## CuPt in Cmmm, at 12 gigapascals
PBEsol results
average DOS within approximately ±0.2 eV of the Fermi level: 0.426 states/eV per atom
mean Fermi speed: 7.745 10⁵ m/s
relative enthalpy ΔH (vs. CsCl-type): 31.09 meV atom⁻¹

## HfV4S5Se5 in P3m1
PBE+D3(BJ) results
remark: doubtful
spin polarisation near the Fermi level: 33.83 %

## BiSbS3, sheet, +1.5% uniaxial strain in its plane, at right angles to a shortest lattice vector
r2SCAN results
remark: doubtful
IP: 6.23 eV

## Ni2Ag3Al3 in P4mm
r2SCAN results
average DOS within approximately ±0.2 eV of the Fermi level: 0.356 states/eV per atom